Computed values

Crystal	Symmetry	System	Method	Surface energy [J/m²]	lab value
Au2Cu3	I4/mmm, tetragonal	(1 0 5) facet	r2SCAN+rVV10	1.61	Cu0.6Au0.4 (alloy): mean surface energy = 0.93 J/m² (1123 K)